Calculated properties

Formula; Case; Functional; Remark; Result
Mn at the Σ11 (113)[1-10] symmetric tilt grain boundary in fcc Cu; substituted for Cu, areal solute concentration 4.72 atoms/nm²; r2SCAN + Landauer transport; "this method missed its lab check on pure metals' clean boundaries; what a magnetic solute adds depends strongly on the functional; may not be converged"; "specific resistance added to the clean boundary's 0.144 fΩ m²; specific resistance 0.209 fΩ m²; mean electron reflection probability 19.2 %; Landauer conductance per area 0.9170 ×10¹⁵ S/m²"
amorphous In-Ga-Zn-O (In:Ga:Zn = 2:1:2); O atom (neighbours Ga at 1.83 Å (which has 4 O), Ga at 1.83 Å (4 O), In at 2.14 Å (6 O)), quenched structure 3, no defects, broadening of 1 eV, energy axis shifted so the ZnO peak matches experiment; r2SCAN with a full core hole; "such values missed their lab check; a learned potential made the glass"; "onset of the O K-edge absorption (where the cross-section reaches 0.25 Mb) 532.82 eV; centroid of the O K-edge absorption (over 528 to 548 eV) 538.89 eV; peak energy of the O K-edge absorption (the only peak) 537.8 eV"
dissociation of SnCl2I into SnClI and Cl in the gas phase; -; B2GP-PLYP-D3(BJ)//ωB97X-D3(BJ); not checked against measurements; bond dissociation energy at 0 K 1.90 eV
gaseous PdCpF; name: (cyclopentadienyl)fluoropalladium; B2GP-PLYP-D3(BJ)//ωB97X-D3(BJ); a ground state's spin is unsure; electronic energy of the singlet relative to the triplet -0.01 eV
ZnCl2(a) → ZnCl(a) + Cl(a) on the Rh(111) surface with a preadsorbed zinc density of 11.9 atoms/nm²; surface cell area 1.01 nm²; rev-vdW-DF2; "this method missed its lab check on clean surfaces' barriers; the surface itself rearranges; the clean surface's value is doubtful"; energy of the transition state less that on the clean surface, both relative to the gas -1.14 eV
gas-phase dissociative electron attachment e⁻ + Mo(CO)2(PMe3) → Mo(CO)2⁻ + PMe3; -; r2SCAN-D4//ωB97X-D3(BJ); not checked against measurements; thermochemical threshold energy at 0 K 1.11 eV
AlN(10-10), with one NH2 on each top Al and one H on each top N, after adsorbing 4.3 HCl per nm²; reaction HCl(g) → HCl(surface, split or whole), 0.93 nm² surface cell; rev-vdW-DF2//r2SCAN+rVV10; not checked against measurements; "mean reaction energy (from zero up to this coverage) -1.43 eV; mean reaction energy (from 2.2 per nm² up to this coverage) -1.30 eV"
freestanding Hf0.5Zr0.5O2 membrane with (010) faces and 4 cation layers, derived from the centrosymmetric Pbcn polymorph; Miller indices referred to a 4.9 × 5.7 × 5.2 Å cell, alternating Hf and Zr planes, clean surface; r2SCAN+rVV10; not checked against measurements; "mean cation Bader charge in cation layer 1 (counted from the face with the higher vacuum level) 2.60 e; mean cation Bader charge in cation layer 2 (counted from the face with the higher vacuum level) 2.67 e; mean cation Bader charge in cation layer 3 (counted from the face with the higher vacuum level) 2.67 e; mean cation Bader charge in cation layer 4 (counted from the face with the higher vacuum level) 2.60 e"